DFT results

## wolframite-type InVO4 (P2/c)
RPA@r2SCAN results
remark: doubtful: it includes the strain energy of another functional's geometry
E_f: -2.12 eV per atom

## Sb2Al2N3P (P3m1)
r2SCAN meta-GGA results
remark: doubtful
E_f: -0.36 eV per atom

## Pb4SSe2Te (P4/mmm)
DFT (PBEsol) results
E_f: -0.47 eV per atom

## In2GaAlSbAs2P (Cm)
DFT (PBEsol) results
E_f: -0.21 eV per atom

## HfAg (Pmma)
HSE06 hybrid DFT results
E_f: 0.16 eV per atom

## MgHg2Pb2S5 (Imm2)
PBEsol+D3(BJ) results
E_f: -0.56 eV per atom

## Ag2La3In (P4/mmm)
DFT-LDA results
remark: doubtful: it includes the strain energy of another functional's geometry
E_f: -0.33 eV per atom

## AuInSe2 (P1)
r2SCAN meta-GGA results
E_f: -0.42 eV per atom